First-principles data

Crystal; Space group; System; Theory; Remark; Result
Na2 Sb1 Sc1 Te4; P2/m; -; SCAN+rVV10; -; "calculated largest E_g near the Fermi energy 1.050 eV; calculated E_gap (HOMO-LUMO) 1.050 eV"
Cd1 Cl6 In1 Rb1; P312; -; PET-OMAD-S+D3(BJ) (machine-learned potential); -; E_form -1.43 eV atom⁻¹
MgLaPd2Ge2; P-3m1; (10-10) surface, 11.2 Å film; r2SCAN; -; near-Fermi-level density of states (DOS, window half-width ≈ 0.2 eV) 0.582 states/eV per atom
Al1 Ga3 La3; P1̄; V_La× (next to 2 Al, 6 Ga and 4 La), 28-atom cell; r2SCAN+SOC; -; near-Fermi-level density of states (DOS, window half-width ≈ 0.4 eV) 0.607 states/eV per atom
C2 Cr3; R3̄c; (0001)-oriented surface, 4.5 Å film; PBEsol+SOC; -; magnetization M 0.37 Bohr magnetons per atom
Co2 Ru1 Ta1; I4/mmm; (100)-oriented surface, 5.5 Å film; MACE-MPA-0 (machine-learned potential); -; γ_surf 2.62 J m⁻²
V2Au3; P4/nmm; (110) surface, 9.3 Å film; PBEsol; not the ground state; work function φ 4.86 eV
antifluorite Li₂O; -; (311)-oriented surface, 9.7 Å film; r2SCAN+D3(BJ)-ATM; -; valence band maximum below the vacuum level 4.29 eV
Al4 Ir3 La2 Pd1; P4̄m2; Au_Pd, 1 in 4; r2SCAN+SOC; doubtful: it includes the strain energy of another functional's geometry; substitution energy 0.58 eV
Al1 Ge1 Te3; -; ultrathin sheet; HSEsol; -; valence band maximum below the vacuum level 5.80 eV
ScPoBr; Pmmn; sheet, 1 layer; r2SCAN+D3(BJ)-ATM; -; calculated band gap E_g 0.50 eV
Pb1 Te2; I4/mcm; -; r2SCAN; -; "unit-cell edge length a 7.051 angstrom; length of lattice vector c 8.160 angstrom; mass density 7.570 g cm⁻³; average nearest-neighbor distance ⟨d_NN⟩ 2.990 angstrom; minimum distance between any two atoms 2.783 angstrom"
Al6 Nb1 Ti1; C2/m; -; PBEsol; -; E_form -0.42 eV atom⁻¹
Ag1 Co3 Cu2; P3m1; (112̄0)-oriented surface, 5.1 Å film; EAM (force field); -; γ_surf 1.66 J m⁻²
Mg1 Ti1 Zr2; P4/mmm; (110)-oriented surface, 4.3 Å film; PBEsol; -; work function φ 3.62 eV
B2 K1 O6 Sb1; R3̄; P_Sb, 1 in 4; rMS-RPBEl; doubtful: it includes the strain energy of another functional's geometry; substitution energy -0.43 eV
Ag2CdGeSe2Te2; Fmm2; (110) surface, 15.3 Å film; r2SCAN; -; γ_surf 0.33 J m⁻²
In2CoNiSb2; R3m; -; vdW-DF-C09; -; calculated band gap E_g 0.00 eV
Al1 Co4 Ga3; P4/mmm; Cu_Co (next to 4 Al and 4 Ga), 1 in 16; PBEsol; -; "unit-cell edge length a 2.838 angstrom; length of lattice vector c 11.42 angstrom; ⟨d⟩ from the doped site to its 8 NNs 2.493 angstrom; volumetric strain based on volume per atom 0.886 %"
Pd1 Zn8; I4/mmm; Mg_Zn (next to 2 Pd and 10 Zn), 1 in 24; r2SCAN+D3(BJ)-ATM; -; near-Fermi-level density of states (DOS, window half-width ≈ 0.4 eV) 0.249 states/eV per atom
Ag3 As1 Ca3 P2; P6̄; -; MACE-MPA-0+D3(BJ) (machine-learned potential); -; incompressibility 77 GPa
Cd1 Cu2 Se3 Si1 Te1; Cm; (010)-oriented surface, 12.3 Å film; r2SCAN; -; electron affinity 4.12 eV
Bi1 Ir1 Th1; F4̄3m; (110)-oriented surface, 9.6 Å film; PET-MAD-S 1.6+D3(BJ) (machine-learned potential); -; γ_surf 1.32 J m⁻²
AsS2; C2; sheet, 1 layer; r2SCAN+D3(BJ); -; hole effective mass (harmonic mean over directions) 0.535 m_0